DFT results

DFT-r2SCAN gives ZB indium(III) arsenide a shear modulus of elasticity of 29 GPa and a modulus of elasticity of 74 GPa. As measured, it has a shear modulus of 30.5 GPa (isotropic average) and a Young's modulus of 74 GPa.
r2SCAN+U gives monoclinic VP2O7 (No. 15) (remark: the magnetic order is undecided) a maximum magnetic moment on an individual atom of 0.72 μB, a magnetization of 0.00 T and an energy advantage of parallel spin alignment over the best alternative arrangement of 0.0 meV per magnetic atom.
r2SCAN+rVV10 gives wurtzite-derived zinc silicon nitride an enthalpy of formation of -1.02 eV atom⁻¹.
r2SCAN+rVV10 predicts that triclinic Cu3Y7Te12 (No. 1) has a density of 5.77 g/cm³, a decomposition energy (negative if stable) of 15 meV/atom and a cohesive energy (E_coh) of 4.65 eV atom⁻¹.